At the r2SCAN+rVV10 level, Ba2GaGeN (P21/m, #11) shows a net magnetic moment of 0.00 μB/atom.
According to DFT-r2SCAN, PdPrSi3 (I4mm, #107) has a volume of 18.1 Å³/atom.
According to phonons alone in PBEsol, at 300 K, BaPtSi (P213, #198) has a mean free path of electrons at 300 K of 13.0 nm.
At the DFT-r2SCAN level, Ba2PbTiO6 (R-3m) shows an electronic permittivity of 5.76, a lowest optical vibration at Γ of -145 cm⁻¹ and a highest vibration at Γ, with the longitudinal shift of 728 cm⁻¹.
At the DFT-r2SCAN level, Bi2KLi (P4/mmm, #123) shows a formation energy of -0.39 eV/atom.
According to r2SCAN+rVV10, Cs2STe2 (P21, #4) has a formation energy of -0.96 eV/atom.
According to DFT-r2SCAN, K2PdBr4 (dipotassium tetrabromopalladate) (P4/mmm, #123) has a change of the mean refractive index with pressure of 53.41 10⁻³ per GPa, a largest stress-optic coefficient of 28.86 per TPa and a largest acousto-optic figure of merit for longitudinal sound of 79.2 10⁻¹⁵ s³/kg.
At the DFT-r2SCAN level, Heusler AlCu2Hf (Fm-3m, #225) shows a resistivity at 300 K of a square wire 8 nm wide in r2SCAN of 22.5 μΩ cm.
At the DFT-r2SCAN level, CaGe2Ru2 (I4/mmm, #139) shows a share of sunlight that a flat surface absorbs of 51 %, a plasmonic quality −ε1/ε2 at 633 nm of 0.00, a reflectance at 633 nm of 44 %, a transmittance of daylight through a film 10 nm thick of 33 %, a contrast of the reflectance between polarisations at 633 nm of 7 points and a ratio of the second-greatest to the greatest of the three principal plasma energies of 1.
According to r2SCAN+rVV10, Li3SnBi2 (P4/mmm) has a net magnetic moment of 0.00 μB/atom.
At the DFT-r2SCAN level, MnMoN2 (Pbcm, #57) shows a largest atomic moment of 3.81 μB, a magnetisation of 0.00 T and a lead of parallel spins over the best other order of -307 meV per magnetic atom.
At the DFT-r2SCAN level, Ac3InN (Pm-3m, #221) shows a computed band gap of 0.00 eV.
According to rev-vdW-DF2, KSbO2 (C2/c) has a formation energy of -1.62 eV/atom.
According to DFT-r2SCAN, perovskite CaNbO3 (wavelength: 633, thickness: 10) has a least plasma energy over polarisations of 3.30 eV, a ratio of the second-greatest to the greatest of the three principal plasma energies of 0.96, a width of the clear window above the lowest plasmon of 2.61 eV, a reflectance at 633 nm of 45 %, a plasmonic quality −ε1/ε2 at 633 nm of 1.07 and a lightness L* of 41.
According to r2SCAN+rVV10, BiBrISb (C2/m, #12) has a mean electron effective mass of 0.26 m_e.
At the GW (G0W0 from r2SCAN) level, AlTaO4 (Pbcn) shows a computed band gap of 5.49 eV.
At the DFT-r2SCAN level, ZrTaWTc3 (P3m1) shows a phonon-limited resistivity at 300 K along the best direction in r2SCAN of 5.26 μΩ cm, a ratio of the highest to the lowest resistivity by direction in r2SCAN of 1.03, a phonon-limited resistivity at 77 K by Ziman's formula in r2SCAN of 0.68 μΩ cm, a rise of the phonon-limited resistivity with temperature at 300 K in r2SCAN of 0.374 % per K, a Drude lifetime of the electrons at 300 K in r2SCAN of 31.7 fs and a plasma energy in r2SCAN of 5.36 eV.
According to DFT-r2SCAN, Ca2CdMg (Fm-3m, #225) has a share of sunlight that a flat surface absorbs of 33 %, a plasmonic quality −ε1/ε2 at 555 nm of 0.34, a reflectance at 555 nm of 51 %, a transmittance of daylight through a film 10 nm thick of 36 % and a contrast of the reflectance between polarisations at 555 nm of 0 points.
According to r2SCAN+rVV10, Ba3Cl7Na (P63, #173) has a volume of 29.7 Å³/atom.
According to isotropic Eliashberg theory in r2SCAN, RuZn3 (P63/mmc, #194) has a superconducting temperature by isotropic Eliashberg theory in r2SCAN of 0.5 K.
According to DFT-PBEsol, Nb2O5 (niobia) (Cm, #8) has a net magnetic moment of 0.00 μB/atom.
At the DFT-r2SCAN level, ZrBeB (P63/mmc) shows a computed band gap of 0.00 eV.
According to DFT-r2SCAN, Cl2F2InK (Cmcm, #63) has a formation energy of -2.33 eV/atom.
At the r2SCAN, for the best-conducting or the mean polarisation level, CaMoB4 (P6/mmm) shows an energy of the lowest plasmon for the best-conducting or the mean polarisation of 6.00 eV.